[optB88-vdW] Al₃Pt₂Y (P3̄m1), zinc replacing aluminum, 1 in every 27 substituted: electronic density of states near the Fermi level (within about 0.4 eV) = 0.393 states/eV per atom
[vdW-DF-C09] lithium orthotantalate (Li₃TaO₄) (I4̄3m), zinc replacing lithium, 1 in every 12 substituted: total spin moment per cell = 1 Bohr magnetons, largest local magnetic moment (spin contribution) = 0.372 Bohr magnetons
[optB88-vdW] Hf4Se (I-42d), (100) surface, 12.4 Å film: vacuum work function = 2.85 eV
[HISS] CoO₆PtSr₂ (I4/m), (100) facet, t_film = 7.9 Å: largest local magnetic moment (spin contribution) = 2.792 Bohr magnetons
[DFT (PBEsol)] MgO₃Zn₂ (Pm), aluminum replacing zinc (site 4 of 4), 1 in every 16 substituted: substitution energy = -2.88 eV
[rev-vdW-DF2] AuMgZn₂ (I4̄m2), (100) facet, t_film = 12.2 Å (remark: doubtful: it includes the strain energy of another functional's geometry): specific surface energy = 1.02 J/m²
[PET-OMat-S (machine-learned potential)] SnZr₂ (P6₃/mmc): G_VRH = 49.68 GPa, VRH Young's modulus = 128.0 GPa, C11 = 173.6 GPa, C12 = 84.72 GPa, C13 = 46.07 GPa, C33 = 207.4 GPa
[DFT-LDA] Co₄Ir₃ (R3̄m), (112̄0) facet, t_film = 6.6 Å: net spin moment = 1.03 μ_B/atom
[r2SCAN meta-GGA] Mo₂Pt₂Ta₃Ti (I4mm): ΔH_f = -0.48 eV/atom
[r2SCAN meta-GGA] cupric oxide (CuO) (I4/m), (100) facet, t_film = 3.4 Å: nearest-neighbor distance averaged over all atoms = 1.873 Å, film thickness measured between the outermost atomic centers = 1.489 Å, minimum distance between any two atoms = 1.851 Å
[HSE06 hybrid DFT] ilmenite-type nickel(II) titanate (remark: not the ground state): lattice parameter a = 5.023 Å, c-axis length = 13.79 Å, density ρ = 5.113 g/cm³, nearest-neighbor distance averaged over all atoms = 1.896 Å, minimum distance between any two atoms = 1.857 Å [lab value: a = 5.05, c = 13.85 Å (E2_2), density 5.08 g/cm³]
[r2SCAN meta-GGA] N₅Ti₂V₂Zr (R3̄m), sulfur replacing nitrogen (next to 6 V), 1 in every 20 substituted (remark: doubtful: the cells may be in different spin or electronic states, so their differences needn't come from the stated change): substitution energy = -0.02 eV